As2 Eu1 Ir1 Ru1 (P4/nmm, No. 129) by DFT-r2SCAN -> bulk modulus B0 92 GPa
Ag1 Cs5 S2 (Imm2, No. 44) by DFT-PBE -> volume 54.7 Å3/atom
Ca2 Eu1 P2 (P3̄m1, No. 164) by DFT-r2SCAN -> volumetric mass density 3.53 g/cm3, E_compound − E_competing phases 6 meV/atom, cohesive energy Ec 3.96 eV/atom
Ge1 O8 Zr3 (I4̄2m, No. 121) by DFT-r2SCAN -> bulk modulus B0 218 GPa